Calculated properties

## Ru2AlGe [P4/mmm]
PET-OMAD-S (machine-learned potential) results
remark: doubtful: the cell and its end members may not have kept one structure
mixing enthalpy with respect to Pm-3m RuAl and Pm-3m RuGe: -55.46 meV atom⁻¹